Calculated properties

gas-phase dissociative ionization e⁻ + GaMe(NHMe) → Ga(NHMe)⁺ + CH3 + 2 e⁻
functional: r2SCAN-D4//ωB97X-D3(BJ)
remark: not checked against measurements
thermochemical threshold energy at 0 K: 8.91 eV

gas-phase dissociative ionization e⁻ + InH2(NHMe) → InH(NHMe)⁺ + H + 2 e⁻
functional: PBE0-D3(BJ)//ωB97X-D3(BJ)
remark: not checked against measurements
thermochemical threshold energy at 0 K: 9.47 eV

dissociative electron attachment to gas-phase W(CF$_{3}$)Cl$_{5}$ yielding Cl⁻ and W(CF$_{3}$)Cl$_{4}$
functional: B2GP-PLYP-D3(BJ)//ωB97X-D3(BJ)
remark: not checked against measurements
thermochemical threshold energy at 0 K: -1.14 eV

the gas-phase dissociative ionization e⁻ + GeCl2(OMe) → GeCl(OMe)⁺ + Cl + 2 e⁻
functional: B2GP-PLYP-D3(BJ)//ωB97X-D3(BJ)
remark: not checked against measurements
thermochemical threshold energy at 0 K: 11.43 eV

dissociative electron capture by gaseous IrOBr$_{2}$ to give IrBr$_{2}$⁻ and atomic oxygen
functional: ωB97M-V//ωB97X-D3(BJ)
remark: not checked against measurements; includes a large, rough spin-orbit shift
thermochemical threshold energy at 0 K: 0.86 eV

gas-phase dissociative electron attachment e⁻ + AsHMe2 → AsHMe⁻ + CH3
functional: ωB97M-V//ωB97X-D3(BJ)
remark: not checked against measurements
thermochemical threshold energy at 0 K: 1.82 eV

gas-phase dissociative ionization e⁻ + GeMe3(O2CH) → GeMe3⁺ + O2CH + 2 e⁻
functional: PBE0-D3(BJ)//ωB97X-D3(BJ)
remark: not checked against measurements
thermochemical threshold energy at 0 K: 10.63 eV

the gas-phase dissociative ionization e⁻ + Sn(NEtMe)2 → Sn(NEtMe) + NEtMe⁺ (rearranged) + 2 e⁻
functional: B2GP-PLYP-D3(BJ)//ωB97X-D3(BJ)
remark: not checked against measurements
thermochemical threshold energy at 0 K: 7.77 eV

the gas-phase ion-pair formation e⁻ + SnCl2I2 → SnCl2I⁺ + I⁻ + e⁻
functional: CCSD(T)//ωB97X-D3(BJ)
remark: not checked against measurements
thermochemical threshold energy at 0 K: 7.66 eV

the gas-phase dissociative electron attachment e⁻ + Y(vinyl)Cl2 → YCl2 + C2H3⁻
functional: B2GP-PLYP-D3(BJ)//ωB97X-D3(BJ)
remark: not checked against measurements
thermochemical threshold energy at 0 K: 2.86 eV

dissociative electron attachment to gas-phase SnH$_{2}$F$_{2}$ yielding H⁻ and SnHF$_{2}$
functional: CCSD(T)//ωB97X-D3(BJ)
remark: not checked against measurements
thermochemical threshold energy at 0 K: 2.42 eV

dissociative electron attachment to gas-phase C$_{2}$F$_{5}$Br yielding F⁻ and CF$_{2}$BrCF$_{2}$, parent molecule: bromopentafluoroethane
functional: PBE0-D3(BJ)//ωB97X-D3(BJ)
remark: not checked against measurements
thermochemical threshold energy at 0 K: 1.86 eV